## gas-phase dissociative ionization e⁻ + TaCl5(py) → TaCl5⁺ + pyridine + 2 e⁻, py: pyridine
ωB97M-V//ωB97X-D3(BJ) results
remark: not checked against measurements
thermochemical threshold energy at 0 K: 11.59 eV

## the gas-phase ion-pair formation e⁻ + MoCp(allyl)(CO)2 → Mo(allyl)(CO)2⁺ + Cp⁻ + e⁻
PBE0-D3(BJ)//ωB97X-D3(BJ) results
remark: not checked against measurements
thermochemical threshold energy at 0 K: 9.73 eV

## gas-phase ion-pair formation e⁻ + Ru(chd) → Ru⁻ + chd⁺ + e⁻, chd: 1,3-cyclohexadiene
r2SCAN-D4//ωB97X-D3(BJ) results
remark: not checked against measurements; an atom's spin-orbit lowering may be too small
thermochemical threshold energy at 0 K: 9.33 eV

## the gas-phase dissociative ionization e⁻ + HCOF → HCO + F⁺ + 2 e⁻
ωB97M-V//ωB97X-D3(BJ) results
remark: not checked against measurements
thermochemical threshold energy at 0 K: 22.59 eV

## electron-impact fragmentation of Co(CO)(NO)(PF₃) gas into the positive ion Co(CO)(PF₃)⁺ and the negative ion NO⁻
r2SCAN-D4//ωB97X-D3(BJ) results
remark: not checked against measurements
thermochemical threshold energy at 0 K: 9.45 eV

## gas-phase ion-pair formation e⁻ + IrCp(CNMe) → IrCp⁺ + CNMe⁻ (as loosely held pieces) + e⁻, CNMe: methyl isocyanide
ωB97M-V//ωB97X-D3(BJ) results
remark: not checked against measurements; a ground state's spin is unsure
thermochemical threshold energy at 0 K: 9.41 eV

## gas-phase dissociative electron attachment e⁻ + MoCpBr2 → MoBr2 + Cp⁻
B2GP-PLYP-D3(BJ)//ωB97X-D3(BJ) results
remark: not checked against measurements
thermochemical threshold energy at 0 K: 2.19 eV

## gas-phase dissociative electron attachment e⁻ + SnHMe → SnMe⁻ + H
CCSD(T)//ωB97X-D3(BJ) results
remark: not checked against measurements
thermochemical threshold energy at 0 K: 1.67 eV

## gas-phase dissociative ionization e⁻ + MoCpCl(CO)3 → MoCp(CO)3⁺ + Cl + 2 e⁻
B2GP-PLYP-D3(BJ)//ωB97X-D3(BJ) results
remark: not checked against measurements
thermochemical threshold energy at 0 K: 10.47 eV

## gas-phase dissociative ionization e⁻ + Se(NMe2)(OH) → Se(OH) + NMe2⁺ + 2 e⁻
B2GP-PLYP-D3(BJ)//ωB97X-D3(BJ) results
remark: not checked against measurements; a ground state's spin is unsure; the ion is taken intact, though it has a lower isomer
thermochemical threshold energy at 0 K: 11.06 eV

## gas-phase dissociative electron attachment e⁻ + Fe(allyl)2 → Fe(allyl)⁻ + allyl
r2SCAN-D4//ωB97X-D3(BJ) results
remark: not checked against measurements
thermochemical threshold energy at 0 K: 2.43 eV

## the gas-phase dissociative electron attachment e⁻ + MeNH2 → NHMe⁻ + H, parent molecule: methylamine
ωB97M-V//ωB97X-D3(BJ) results
remark: not checked against measurements
thermochemical threshold energy at 0 K: 3.80 eV

## the gas-phase ion-pair formation e⁻ + TaCl4(dmae) → TaCl3(dmae)⁺ + Cl⁻ + e⁻, dmae: 2-dimethylaminoethoxo
B2GP-PLYP-D3(BJ)//ωB97X-D3(BJ) results
remark: not checked against measurements
thermochemical threshold energy at 0 K: 6.44 eV

## the gas-phase dissociative ionization e⁻ + SnMe2(vinyl) → SnMe2⁺ + C2H3 + 2 e⁻
B2GP-PLYP-D3(BJ)//ωB97X-D3(BJ) results
remark: not checked against measurements
thermochemical threshold energy at 0 K: 9.66 eV

## ion-pair production in the gas phase (e + CClBrI₂ → CBrI₂⁺ + Cl⁻ + e)
B2GP-PLYP-D3(BJ)//ωB97X-D3(BJ) results
remark: not checked against measurements
thermochemical threshold energy at 0 K: 6.75 eV

## the gas-phase dissociative ionization e⁻ + CaCl2 → CaCl + Cl⁺ + 2 e⁻
B2GP-PLYP-D3(BJ)//ωB97X-D3(BJ) results
remark: not checked against measurements
thermochemical threshold energy at 0 K: 17.70 eV

## the gas-phase dissociative ionization e⁻ + BHF → BF⁺ + H + 2 e⁻
B2GP-PLYP-D3(BJ)//ωB97X-D3(BJ) results
remark: not checked against measurements
thermochemical threshold energy at 0 K: 13.00 eV

## gas-phase electron-impact dissociative ionization e + LaCl₃(OH₂) → LaCl₂(OH₂)⁺ + Cl + 2e
CCSD(T)//ωB97X-D3(BJ) results
remark: not checked against measurements
thermochemical threshold energy at 0 K: 10.78 eV

## gas-phase dissociative electron attachment e⁻ + Zr(OMe)4(NH3) → Zr(OMe)3(NH3)⁻ + OCH3
PBE0-D3(BJ)//ωB97X-D3(BJ) results
remark: not checked against measurements
thermochemical threshold energy at 0 K: 4.43 eV

## the gas-phase dissociative electron attachment e⁻ + InMe2(OH2) → InMe2⁻ + H2O
CCSD(T)//ωB97X-D3(BJ) results
remark: not checked against measurements
thermochemical threshold energy at 0 K: -1.03 eV

## process SiHF₂I(g) + e⁻ → SiHFI(g) + F⁺(g) + 2e⁻
r2SCAN-D4//ωB97X-D3(BJ) results
remark: not checked against measurements
thermochemical threshold energy at 0 K: 24.02 eV

## gas-phase dissociative ionization e⁻ + Si(OEt) → Si + OEt⁺ (rearranged) + 2 e⁻
B2GP-PLYP-D3(BJ)//ωB97X-D3(BJ) results
remark: not checked against measurements
thermochemical threshold energy at 0 K: 10.84 eV

## gas-phase dissociative ionization e⁻ + AlMe(tBu) → AlMe + tBu⁺ + 2 e⁻
r2SCAN-D4//ωB97X-D3(BJ) results
remark: not checked against measurements
thermochemical threshold energy at 0 K: 8.15 eV

## gas-phase negative ion formation via e⁻ + HfCl₂Br → HfCl₂ + Br⁻
PBE0-D3(BJ)//ωB97X-D3(BJ) results
remark: not checked against measurements
thermochemical threshold energy at 0 K: 1.31 eV

## gas-phase ion-pair formation e⁻ + TeH(OSiMe3) → Te(OSiMe3)⁺ + H⁻ + e⁻
B2GP-PLYP-D3(BJ)//ωB97X-D3(BJ) results
remark: not checked against measurements
thermochemical threshold energy at 0 K: 9.81 eV

## the gas-phase dissociative electron attachment e⁻ + AsO(OH)2 → AsO(OH) + OH⁻
PBE0-D3(BJ)//ωB97X-D3(BJ) results
remark: not checked against measurements
thermochemical threshold energy at 0 K: 0.05 eV

## electron-impact fragmentation of Ge(OH)₂ gas into the positive ion Ge(OH)⁺ and the negative ion OH⁻
B2GP-PLYP-D3(BJ)//ωB97X-D3(BJ) results
remark: not checked against measurements
thermochemical threshold energy at 0 K: 9.61 eV

## ion-pair production in the gas phase (e + SiCl₂(OH)₂ → SiCl(OH)₂⁺ + Cl⁻ + e)
PBE0-D3(BJ)//ωB97X-D3(BJ) results
remark: not checked against measurements
thermochemical threshold energy at 0 K: 8.53 eV

## ion-pair process e⁻ + Rh(SiH₃)(CO)₃ → [Rh(CO)₃]⁻ + [SiH₃]⁺ + e⁻ (gas phase)
B2GP-PLYP-D3(BJ)//ωB97X-D3(BJ) results
remark: not checked against measurements
thermochemical threshold energy at 0 K: 8.27 eV

## the gas-phase dissociative electron attachment e⁻ + SnCl2Br2 → SnCl2Br + Br⁻
PBE0-D3(BJ)//ωB97X-D3(BJ) results
remark: not checked against measurements
thermochemical threshold energy at 0 K: -0.31 eV

## gas-phase dissociative electron attachment e⁻ + ZnEt(NCO) → Zn(NCO)⁻ + C2H5
ωB97M-V//ωB97X-D3(BJ) results
remark: not checked against measurements
thermochemical threshold energy at 0 K: 0.82 eV

## gas-phase dissociative electron attachment e⁻ + Mg(iPr)Cl → Mg(iPr)⁻ + Cl
PBE0-D3(BJ)//ωB97X-D3(BJ) results
remark: not checked against measurements
thermochemical threshold energy at 0 K: 3.85 eV